DFT results

α-cristobalite SiO2(101) slab bearing 4.9 single silanols (≡Si-OH) per square nanometer of surface, band of the Si-O stretch of O bonded to Hf and Si (mixed with the Hf-O stretch of O bonded to Hf and Si; one mode per cell) at the reacting site before the step Hf-O-H* + Ti(OMe)4 → Hf-O-Ti(OMe)3* + MeOH (earlier: HfCl4 binds at O-H and loses Cl as HCl, then H2O replaces the grafted group's Cl with OH, releasing HCl (three times)), computational cell 1.6 nm² in area; r²SCAN+rVV10; ⟨d⟩ of the stretching bonds 1.608 Å; Cartesian interatomic force constant along the bond 26.6 eV/Å²; weight of the assigned motion in the band 51 %